Ta4MoC4 (space group I4/m) by PET-OMAD-S (machine-learned potential) (remark: without LO-TO splitting) -> ω_max(Γ) 740 cm-1
Cr4Fe (space group C2/m) by DFT (r2SCAN) (remark: doubtful; without LO-TO splitting) -> ω_max(Γ) 318 cm-1
monoclinic SrCuNiF6 (space group C2) by DFT (PBEsol) (remark: without LO-TO splitting) -> ω_max(Γ) 458 cm-1
Rh4InSn6 (space group I-42m) by MACE-MPA-0 (machine-learned potential) (remark: without LO-TO splitting) -> ω_max(Γ) 223 cm-1
cubic MgZrIrIn (space group F-43m) by DFT (PBEsol) (remark: without LO-TO splitting) -> ω_max(Γ) 294 cm-1
tetragonal Ru2CoNiAl4 (space group I4/mmm) by SevenNet-l3i5 (machine-learned potential) (remark: without LO-TO splitting) -> ω_max(Γ) 334 cm-1
tetragonal MoSn5 (space group I4/mcm) by DFT (PBEsol) (remark: without LO-TO splitting) -> ω_max(Γ) 233 cm-1
cubic TiAuZn2 (space group F-43m) by PET-OMat-S (machine-learned potential) (remark: without LO-TO splitting) -> ω_max(Γ) 203 cm-1